When SiHCl3 adsorbed on α-cristobalite SiO2(101) with 2.4 –OSi(CH3)3 and 2.4 –OH per nm² (adsorbed without dissociation, 0.61/nm²) is calculated with HSE06-D3//r²SCAN+rVV10 (remark: not checked against measurements; one of several forms of this termination), the energy of adsorption, negative when adsorption is favorable is -0.48 eV. When 1,3-dimethylimidazol-2-ylidene adsorbed on bare Ru(0001) (adsorbed without dissociation, 0.99/nm²) is calculated with r²SCAN+rVV10, the surface distortion energy is 0.66 eV, the energy cost of distorting the adsorbate from its free geometry to its adsorbed geometry is 2.54 eV, the adsorbate-surface interaction energy E_int at the adsorbed geometry is -6.33 eV and the dispersion component of the adsorption energy from the nonlocal correlation functional is -0.82 eV. When the reaction MoO2Cl2 → MoOCl2* + O* at a full inhibitor layer of pyridine (bound by pyridine → C5H4N* + ½ H2; 4.7 per nm²), less one molecule per cell, on clean W(110) surface (1.48 nm² surface unit cell) is calculated with r²SCAN+rVV10 (remark: not checked against measurements; the inhibitors move aside, over an unknown barrier; the top may be a constrained point on the way into the layer), the energy of the transition state with respect to the separated reactants is -1.44 eV and the increase in TS energy caused by the inhibitor, relative to the uninhibited surface, each at its best site is 3.59 eV. We ran DFT-r2SCAN on an O atom (neighbours Ga at 2.03 Å (which has 5 O), Ga at 2.07 Å (5 O), In at 2.08 Å (5 O), In at 2.20 Å (6 O); 2.53 Å from the defect) at an O vacancy holding two H (charge +1; as two H on metals; the missing O was bonded to 3 In and 1 Zn; nearest metals Zn at 1.7 Å, In at 2.3 Å, In at 2.3 Å, In at 2.5 Å and Zn at 3.0 Å) in amorphous-phase InGaZnO4 (remark: a learned potential made the glass; the structure isn't a minimum in HSE06; this form is never the stable one in HSE06) and found that its local s spin magnetization inside the PAW sphere is 0.002 electrons and its p-projected spin density integrated over the atomic PAW sphere is 0.054 electrons.